## As6Nb5Ta (P-6m2), neutral vacancy on the Nb sublattice (site 2 of 3), 36-atom host supercell
WC results
electronic density of states near the Fermi level (within about 0.4 eV): 0.563 states/eV per atom

## C2Ge3 (Cm)
PBE+D3(BJ) results
electronic density of states near the Fermi level (within about 0.4 eV): 0.106 states/eV per atom

## GeSi3Sn2 (P3m1)
PBE results
electronic density of states near the Fermi level (within about 0.4 eV): 0.050 states/eV per atom

## MoSi4W (Cmmm), neutral W-on-Mo antisite, 36-atom host supercell
PBEsol results
electronic density of states near the Fermi level (within about 0.4 eV): 0.125 states/eV per atom